We ran PET-OMat-S (machine-learned potential) on N<sub>2</sub>NbZr in P-6m2 (uniaxial [11-20] strain of +3.6%, laterally clamped) and found that its strain energy per atom is 20.98 meV atom⁻¹ and its uniaxial stress (tension positive) is 15.67 GPa. We ran GGA-PBEsol on NbO<sub>5</sub>P in P4/nmm (sheared by +2.25% between the [001] and [100] axes) and found that its calculated direct gap E<sub>g</sub>,dir is 3.227 eV. When ordered InTe<sub>0.125</sub>S<sub>0.125</sub>Se<sub>0.75</sub> in R3m is calculated with PBE+D3, the m<sub>e</sub>* is 0.07 mₑ. We ran WC on beta-Ge3N4 in P63/m and found that its mean atomic volume is 13 A^3/atom.